According to r2SCAN meta-GGA, the recoil ejection of Al from the surface of initially bare Al(110), then modified (added O: 6.7 per nm²) (kick along the outward normal to the Al atom, which has 7 Al-Al and 4 Al-O bonds to the surface and lies 1.75 Å below the highest atom, 0.90 nm² cell at 0 K) (remark: this method missed its lab check on differences between elements' cohesive energies) has an energy required to fully detach neutral Al without re-optimisation of any atomic positions of 9.01 eV. According to r2SCAN meta-GGA, the recoil ejection of I from the surface of H-terminated Si(100)-(2×1) (initially one H per dimer atom) with 0.8 H atoms per nm² replaced by I (PKA: outermost I with 1 I–Si bond to the surface, direction: outward normal, cell: 1.18 nm², temperature: 0 K) (remark: this method missed its lab check on differences between elements' cohesive energies) has an energy required to fully detach neutral I without re-optimisation of any atomic positions of 3.07 eV. According to PBEsol on r2SCAN geometries, the recoil ejection of GeF from the surface of pristine Ge(100) in the p(2×2) buckled-dimer reconstruction after an uptake of 1.6 HF nm⁻² (whole GeF group kicked along the outward surface normal, 3 Ge–Ge bonds to the surface, group's Ge atom 1.68 Å below the topmost atom, 1.28 nm² cell, 0 K) (remark: the same calculation in r2SCAN missed its lab check on differences between elements' cohesive energies) has an unrelaxed binding energy of GeF (cost of removal as a neutral unit, all atoms fixed) of 4.85 eV. According to r2SCAN+rVV10 on r2SCAN geometries, the recoil ejection of InCl from the surface of rearranged amorphous InGaZnO4 with OH, then modified by adding 0.9 HCl per nm² (COM kick to InCl along the outward normal, 5 In-O bonds to slab, group's In at depth 1.94 Å from topmost atom, A_cell = 1.16 nm², T = 0 K) (remark: not checked against measurements; a learned potential made the glass) has an unrelaxed binding energy of InCl (cost of removal as a neutral unit, all atoms fixed) of 8.53 eV. At the RPBE on r2SCAN geometries level, the recoil ejection of H2O from the surface of fluorinated monoclinic HfO2(001), with 7.6 bridging F per nm², then modified (added HF: 5.7 per nm²) (entire H2O fragment knocked perpendicularly away from the surface, initially held by 1 O–Hf bond with its O atom 0.31 Å lower than the highest atom, lateral cell area 1.06 nm², 0 K) (remark: not checked against measurements) shows an unrelaxed binding energy of H2O (cost of removal as a neutral unit, all atoms fixed) of 0.92 eV. According to PBEsol on r2SCAN geometries, the recoil ejection of Br from the surface of Br/Mo(110) at a coverage of 1.2 atoms/nm² (T = 0 K, cell area A = 0.84 nm², outward recoil ⊥ surface, outermost Br bound to 3 substrate Mo atoms) (remark: the same calculation in r2SCAN missed its lab check on differences between elements' cohesive energies) has an energy required to fully detach neutral Br without re-optimisation of any atomic positions of 4.38 eV.